{"compound": "Ba3La4Se9", "space_group": "R3", "method": "DFT (PBEsol)", "lowest optical phonon at the zone centre (negative if imaginary) [cm⁻¹]": 45.61, "mean electronic relative permittivity": 6.094, "long-wavelength refractive index (mean over directions)": 2.469, "birefringence (extraordinary less ordinary index)": 0.105}
{"compound": "PtTe", "space_group": "R-3m", "method": "r2SCAN+D3(BJ)", "lowest optical phonon at the zone centre (negative if imaginary) [cm⁻¹]": 88.25}
{"compound": "ZrFeRhGa", "space_group": "F-43m", "system": "at 12 GPa", "method": "HSE06 hybrid DFT", "lowest optical phonon at the zone centre (negative if imaginary) [cm⁻¹]": 215.8}
{"compound": "LiK2BiF6", "space_group": "R-3", "method": "HISS", "lowest optical phonon at the zone centre (negative if imaginary) [cm⁻¹]": -25.09}